Simulation summary

* rhombohedral MoSn3S8 (No. 166): GGA-PBE formation energy -0.35 eV per atom
* monoclinic LiNbSe3 (No. 12): r²SCAN formation energy -0.96 eV per atom
* tetragonal Mn2PdZn (No. 123): SevenNet-0 (machine-learned potential) formation energy -0.12 eV per atom
* Sn3GeO8 (Pmmm): GGA-PBE formation energy -1.59 eV per atom
* cubic LiAl2 (No. 225): r²SCAN formation energy 0.23 eV per atom
* Nb4CoSi (P4/mcc): GGA-PBE formation energy -0.36 eV per atom
* trigonal TiMoN2 (No. 164): GGA-PBEsol formation energy -1.20 eV per atom
* orthorhombic KYHf2S6 (No. 38): WC (remark: doubtful: it includes the strain energy of another functional's geometry) formation energy -1.55 eV per atom
* ZrGeO4 (I-4m2): PBEsol+D3(BJ)-ATM formation energy -2.52 eV per atom
* orthorhombic ordered Hf0.5Ti0.5WO4 (No. 35): LDA (remark: doubtful: it includes the strain energy of another functional's geometry) formation energy -2.85 eV per atom
* tetragonal CaIn (No. 139): LDA formation energy -0.58 eV per atom
* monoclinic ordered Si0.5Sn0.5 (No. 8): PET-OMAD-S (machine-learned potential) formation energy 0.25 eV per atom
* orthorhombic ordered CsCaCl2.5Br0.5 (No. 65): PET-OMAD-S (machine-learned potential) formation energy -2.30 eV per atom
* tetragonal Sr2MnReBi4 (No. 119): GGA-PBE (remark: doubtful) formation energy -0.09 eV per atom
* trigonal ordered Ge0.75Si0.25 (No. 156): GGA-PBEsol formation energy 0.02 eV per atom
* KSbSeTe, sheet: GGA-PBEsol formation energy -0.53 eV per atom